First-principles data

Formula & Space group & System & Method & Remark & Result & lab value \\
\hline
rhombohedral graphite (C) & - & -2% uniaxial strain along [11-20] & GFN1-xTB (tight binding) & - & lowest ω$_{opt}$(Γ) (< 0 if imaginary) 754.8 cm-1 & - \\
Cs$_{3}$KLi$_{4}$O$_{4}$ & P1, #1 & - & PBEsol & - & lowest ω$_{opt}$(Γ) (< 0 if imaginary) 21.46 cm-1; average high-frequency dielectric constant 2.982; mean long-wavelength refractive index 1.727 & - \\
PbSnSSe & R3m, #160 & - & CHGNet 0.3.0 (machine-learned potential) & - & lowest ω$_{opt}$(Γ) (< 0 if imaginary) 16.37 cm-1 & - \\
Sr$_{2}$ZnO$_{2}$Br$_{2}$ & C2/m, #12 & on the lattice of Sr2ZnO2I2 & PBEsol & - & lowest ω$_{opt}$(Γ) (< 0 if imaginary) 20.73 cm-1; average high-frequency dielectric constant 3.651; mean long-wavelength refractive index 1.911 & - \\
KLaO2 & P63/mmc & - & SevenNet-l3i5 (machine-learned potential) & - & lowest ω$_{opt}$(Γ) (< 0 if imaginary) 35.06 cm-1 & - \\
RhPt2Zn & Cmmm & -1.5% biaxial strain in the (001) plane & HSEsol & - & lowest ω$_{opt}$(Γ) (< 0 if imaginary) 78.48 cm-1 & - \\
β-Y2Si2O7 & C2/m & +2% biaxial strain in the (001) plane, other dimensions held & r²SCAN & - & lowest ω$_{opt}$(Γ) (< 0 if imaginary) 111.0 cm-1; average high-frequency dielectric constant 3.050; mean long-wavelength refractive index 1.746 & unstrained Y2Si2O7 (phase not stated): refractive index = 1.731 (at 589 nm, least principal value) \\
Ti$_{2}$Pt$_{2}$Ni$_{2}$InAl & P$\bar{4}$m2, #115 & +0.5% uniaxial strain along [001] & r²SCAN & - & lowest ω$_{opt}$(Γ) (< 0 if imaginary) 66.55 cm-1 & - \\
Sr$_{2}$PdPtP$_{2}$ & Pc, #7 & - & PBEsol & - & lowest ω$_{opt}$(Γ) (< 0 if imaginary) 78.25 cm-1 & - \\
CoNi8 & I4/mmm & - & PET-OMat-S (machine-learned potential) & - & lowest ω$_{opt}$(Γ) (< 0 if imaginary) 178.6 cm-1 & - \\
antifluorite Li$_{2}$Te & - & -1.5% biaxial strain in the (001) plane, other dimensions held & r²SCAN+D3(BJ) & - & lowest ω$_{opt}$(Γ) (< 0 if imaginary) 280.8 cm-1; average high-frequency dielectric constant 4.648; mean long-wavelength refractive index 2.156; refractive index difference n$_{e}$ − n$_{o}$ 0.007 & - \\
MgHf$_{2}$Ir & Fm$\bar{3}$m, #225 & - & PBEsol & - & lowest ω$_{opt}$(Γ) (< 0 if imaginary) 75.06 cm-1 & - \\
Li$_{3}$Cu & Pmm2, #25 & - & PET-OMAD-S (machine-learned potential) & - & lowest ω$_{opt}$(Γ) (< 0 if imaginary) 26.38 cm-1 & - \\
Ti$_{3}$WN$_{2}$ & Imma, #74 & - & r²SCAN & - & lowest ω$_{opt}$(Γ) (< 0 if imaginary) -48.92 cm-1 & - \\
Hg$_{2}$Cd$_{2}$SeTe$_{3}$ & Amm2, #38 & - & PBEsol & - & lowest ω$_{opt}$(Γ) (< 0 if imaginary) 19.02 cm-1; mean phonon thermal conductivity κ$_{ph}$ at a temperature of 300 K 1.376 W/(m K); Tr(κ$_{L}$)/3 at room temperature with zero isotopic mass variance 1.380 W/(m K) & - \\
ordered MgS$_{0.2}$Te$_{0.8}$ & R3m, #160 & - & r²SCAN & - & lowest ω$_{opt}$(Γ) (< 0 if imaginary) 28.66 cm-1; mean phonon thermal conductivity κ$_{ph}$ at a temperature of 300 K 7.642 W/(m K); phonon thermal conductivity κ$_{ph}$ in the plane normal to c at room temperature 8.523 W/(m K); Tr(κ$_{L}$)/3 at room temperature with zero isotopic mass variance 7.937 W/(m K) & - \\
SrRh$_{2}$As$_{2}$ & P3$_{2}$21, #154 & - & PET-MAD-S 1.6 (machine-learned potential) & - & lowest ω$_{opt}$(Γ) (< 0 if imaginary) 73.36 cm-1 & - \\
TiAu$_{4}$ & I4/m, #87 & +0.8% biaxial strain in the (110) plane & PET-OMAD-S (machine-learned potential) & - & lowest ω$_{opt}$(Γ) (< 0 if imaginary) 70.47 cm-1 & - \\
NaCaCdBi & F$\bar{4}$3m, #216 & - & PBEsol & - & lowest ω$_{opt}$(Γ) (< 0 if imaginary) 57.86 cm-1 & - \\
Eu4AgAs & Cmmm & - & r²SCAN+D3(BJ) & - & lowest ω$_{opt}$(Γ) (< 0 if imaginary) 53.02 cm-1 & - \\
Y$_{4}$CS$_{3}$ & I4/mmm, #139 & - & PBEsol & - & lowest ω$_{opt}$(Γ) (< 0 if imaginary) 97.64 cm-1; basal-plane ρ$_{e}$-ph at room temperature 21.43 μΩ·cm; phonon resistivity ρ$_{ph}$ parallel to c at room temperature 29.49 μΩ·cm; electron-phonon coupling parameter 0.432; electron mean free path λ (300 K) 7.225 nm & - \\
Ge$_{2}$ZrTiO$_{8}$ & Imm2, #44 & - & PBEsol & - & lowest ω$_{opt}$(Γ) (< 0 if imaginary) -57.38 cm-1 & - \\
GaAlB$_{2}$P$_{4}$ & Amm2, #38 & - & vdW-DF2 & - & lowest ω$_{opt}$(Γ) (< 0 if imaginary) 114.2 cm-1 & - \\
CaMgPd2Ge2 & P-3m1 & - & PBEsol & - & lowest ω$_{opt}$(Γ) (< 0 if imaginary) 56.31 cm-1; basal-plane ρ$_{e}$-ph at room temperature 18.40 μΩ·cm; phonon resistivity ρ$_{ph}$ parallel to c at room temperature 76.19 μΩ·cm; electron-phonon coupling parameter 0.751; electron mean free path λ (300 K) 5.676 nm & - \\
LiBa4AuC2O10 & I-42m & - & PBEsol & - & lowest ω$_{opt}$(Γ) (< 0 if imaginary) 50.04 cm-1; average high-frequency dielectric constant 3.821; mean long-wavelength refractive index 1.955; refractive index difference n$_{e}$ − n$_{o}$ -0.043 & - \\
Re$_{2}$CoSn$_{3}$ & Cmmm, #65 & on the lattice of Mn2CoSn3 & r²SCAN & doubtful: the cells may be in different spin or electronic states, so their differences needn't come from the stated change & lowest ω$_{opt}$(Γ) (< 0 if imaginary) -44.60 cm-1 & - \\
Hf$_{2}$Si & I4/mcm, #140 & -1.2% biaxial strain in the (001) plane & HSE06 & - & lowest ω$_{opt}$(Γ) (< 0 if imaginary) 103.9 cm-1 & - \\
TiNb2RuN2 & Imm2 & - & SevenNet-0 (machine-learned potential) & - & lowest ω$_{opt}$(Γ) (< 0 if imaginary) 108.5 cm-1 & - \\
TiO$_{2}$ & I$\bar{4}$, #82 & on the lattice of GeO2 & PBEsol & - & lowest ω$_{opt}$(Γ) (< 0 if imaginary) 29.49 cm-1 & - \\
Y2Se2Te & P-3m1 & - & MACE-MPA-0 (machine-learned potential) & - & lowest ω$_{opt}$(Γ) (< 0 if imaginary) 66.62 cm-1 & - \\
CsNaMg$_{2}$As$_{2}$ & P4mm, #99 & - & PBEsol & - & lowest ω$_{opt}$(Γ) (< 0 if imaginary) 61.58 cm-1 & - \\
Zr$_{2}$CTe & P6$_{3}$/mmc, #194 & - & HSE06 & - & lowest ω$_{opt}$(Γ) (< 0 if imaginary) 93.56 cm-1 & - \\